[DFT (r2SCAN)] Co2RhIr (P4mm): cobalt 3d occupation number per atom = 7.7, band center ε_3d − E_F of occupied Co states = -3.03 eV, rhodium 4d occupation number per atom = 8.2, band center ε_4d − E_F of occupied Rh states = -3.17 eV, iridium 5d occupation number per atom = 7.9, band center ε_5d − E_F of occupied Ir states = -3.61 eV
[DFT (r2SCAN)] Ca3Y2UN6 (C2/m): U–N nearest-neighbor distance = 2.21 Å, Y–N nearest-neighbor distance = 2.42 Å, Ca–N nearest-neighbor distance = 2.50 Å